crystal & symmetry & case & functional & DOS near E_F (about ±0.4 eV) [states/eV per atom] \\
\hline
YNiSi & I4_1md & - & PBEsol & 0.723 \\
B2 W0.5Mo0.5 & - & Ta atom occupying a W lattice site, 1/16 substitution & r2SCAN+SOC & 0.474 \\